DFT results

compound; space group; theory; result
HfZrSi; Ima2; DFT (r2SCAN); "real relative permittivity (n² − k²) at 633 nm 4.3; imaginary relative permittivity (2nk) at 633 nm 19"
cesium terbium holmium sulfide Cs2TbHoS4; #164; r2SCAN+rVV10; "electron effective mass in the ab plane 0.47 m0; electron effective mass along c 0.56 m0"
Y4AsTe3; Cmmm; r2SCAN+rVV10; "dNN(Y–As) 2.83 angstrom; dNN(Y–Te) 3.04 angstrom"
Rb2KNpSe4; P2/m; r2SCAN+rVV10; "rubidium 4p occupation number per atom 6.0; rubidium 4p band centre (filled states only, valence band top at zero) -10.74 eV; potassium 3p occupation number per atom 6.0; potassium 3p band centre (filled states only, valence band top at zero) -12.88 eV; neptunium 6d occupation number per atom 2.5; neptunium 5f occupation number per atom 3.9"